Calculated properties

Calculations on ScTi$_{2}$Al$_{4}$ in I4/mmm, tetragonal with DFT-r2SCAN yield a DOS within ~0.2 eV of E$_{F}$ of 0.841 states/eV per atom.
Calculations on MgLaNiSi$_{2}$ in I$\bar{4}$m2, tetragonal (on the lattice of MgLaPdSi2) with DFT-PBEsol yield a DOS within ~0.2 eV of E$_{F}$ of 0.299 states/eV per atom, a Drude ħω_p (c-axis component) of 3.037 eV, an orientation-averaged ρλ product of 21.82 10⁻¹⁶ Ω m², a resistivity–mean free path product in the basal plane of 20.66 10⁻¹⁶ Ω m² and a ρ$_{0}$ × λ (∥ c) of 24.60 10⁻¹⁶ Ω m².
With optB86b-vdW, we obtain for Sn$_{3}$Se$_{4}$Te$_{2}$ in P$\bar{3}$m1, trigonal (+1.6% uniaxial strain along [11-20]) a DOS within ~0.2 eV of E$_{F}$ of 0.230 states/eV per atom.
Calculations on Ti$_{2}$MoGe$_{2}$Si$_{4}$ in C222, orthorhombic with revTPSS yield a DOS within ~0.2 eV of E$_{F}$ of 0.293 states/eV per atom.